Simulation summary

amorphous InGaZnO4 (a-InGaZnO4), Ga atom (neighbours O at 1.82, 1.90, 1.93 and 2.16 Å; H at 1.79 Å; nearest metal Zn at 2.99 Å; 1.79 Å from the defect) at an O vacancy holding one H (charge +1; as H on metal; the missing O was bonded to 1 In, 2 Ga and 1 Zn; nearest metals Ga at 1.9 Å, Zn at 2.1 Å, In at 2.3 Å, Ga at 2.5 Å and Ga at 2.9 Å) by DFT-r2SCAN (remark: not checked against measurements; a learned potential made the glass; without the cell's charged background, about 0.2 eV higher per unit of positive charge; with the core hole its sign may differ) => initial-state Ga 1s binding-energy shift (relative to its element's mean in the defect-free film) 0.36 eV, initial-state Ga 1s binding-energy shift (relative to the same atom without the defect) 0.21 eV